[r²SCAN] Pt (space group I4/mmm, tetragonal): calculated E_gap = 0.00 eV [measured: Pt (Fm-3m): band gap 0 eV (a metal, no gap)]
[r²SCAN] Ti4C2BiAs (space group P-6m2, hexagonal): arsenic electric field gradient (Vzz) = -9.48 ×10²¹ V/m², ηQ(As) = 0.00, As quadrupolar coupling magnitude = 71.3 MHz, highest zero-field quadrupole resonance frequency of the As nuclei = 35.6 MHz
[r²SCAN] Ti3Y2Si4 (space group P21/c, monoclinic): Y 4d orbital occupancy per atom = 2.3, EF-referenced center of mass of the occupied Y 4d partial DOS = -2.39 eV, Ti 3d orbital occupancy per atom = 2.9, EF-referenced center of mass of the occupied Ti 3d partial DOS = -1.49 eV, Si 3p orbital occupancy per atom = 3.1, EF-referenced center of mass of the occupied Si 3p partial DOS = -2.75 eV
[r²SCAN] Pt2Ba5O9 (space group P321, trigonal): avg. Bader charge (Ba) = 1.55 e, avg. Bader charge (Pt) = 1.42 e, avg. Bader charge (O) = -1.18 e
[r²SCAN] ScMgPt4Ga2 (space group P4/mmm): Mg quadrupolar coupling magnitude = 1.74 MHz, highest zero-field quadrupole resonance frequency of the Mg nuclei = 0.522 MHz
[r2SCAN+rVV10] Tl2HgNpBr6 (space group R3): nearest-neighbour Np–Br distance = 2.76 Å, nearest-neighbour Tl–Br distance = 3.24 Å, nearest-neighbour Tl–Hg distance = 3.42 Å
[r²SCAN] BaVO6P (space group P21/c, monoclinic): avg. Bader charge (Ba) = 1.72 e, avg. Bader charge (V) = 2.32 e, avg. Bader charge (P) = 3.86 e, avg. Bader charge (O) = -1.32 e
[r²SCAN] Sr2Nb2O7 (space group Cmc21): me* = 1.40 m0